[r2SCAN+rVV10] CeSnAsN (R-3m): mh* (ab plane) = 2.5 m_0, hole effective mass along the c axis = 0.81 m_0
[r2SCAN] Cs2HfO3 (Cmcm): hole effective mass along the c axis = 2.4 m_0, hole effective mass along the b axis = 4.0 m_0, hole effective mass along the a axis = 15 m_0
[r2SCAN] Ba5Ga6O14 (Cmc21): hole effective mass along the c axis = 7.1 m_0, hole effective mass along the b axis = 14 m_0, hole effective mass along the a axis = 15 m_0
[r2SCAN] RhF3 (R-3c): mh* (ab plane) = 3.7 m_0, hole effective mass along the c axis = 3.2 m_0
[r2SCAN+U+rVV10] monoclinic Li₄VI₆F (Cm, monoclinic): hole effective mass along the b axis = 1.1 m_0, hole effective mass along the c axis = 1.5 m_0, mh* normal to the bc plane = 4.1 m_0
[r2SCAN] monoclinic CuAsP (P2₁/c, monoclinic): hole effective mass along the b axis = 0.35 m_0, hole eff. mass (8° from ab-plane normal) = 0.60 m_0, hole mass 8° off the a-axis = 0.92 m_0
[r2SCAN+rVV10] triclinic Ag₂CuRhCl₆ (P1, triclinic): m*h (∥ [110]) = 3.6 m_0, hole effective mass along a direction 20° from [101] = 4.7 m_0, hole effective mass along a direction 16° from [1−1−1] = 6.5 m_0
[r2SCAN+rVV10] monoclinic Na₃Ba₂NpSe₆ (C2/m, monoclinic): hole effective mass along a direction 8° from [10−1] = 5.8 m_0, hole effective mass along the b axis = 6.0 m_0, hole effective mass along a direction 3° from [101] = 8.5 m_0
[r2SCAN+rVV10] BaTiSe3 (Cc): hole effective mass along a direction 13° from [10−1] = 0.50 m_0, hole effective mass along the b axis = 0.52 m_0, hole effective mass along a direction 21° from [101] = 2.0 m_0
[r2SCAN+rVV10] triclinic C₁₂H₁₄N₂O₂S₂ (P-1, triclinic): hole effective mass at 16° from the b axis = 3.8 m_0, valence-band hole effective mass at an angle of 16° to the reciprocal axis a* = 6.9 m_0, hole eff. mass (3° from ab-plane normal) = 47 m_0
[r2SCAN] tetragonal GdTm(PO₄)₂ (I-4m2, tetragonal): mh* (ab plane) = 2.5 m_0, hole effective mass along the c axis = 8.1 m_0
[r2SCAN+rVV10] rhombohedral LiAcNI (R3m, rhombohedral): mh* (ab plane) = 1.2 m_0, hole effective mass along the c axis = 2.4 m_0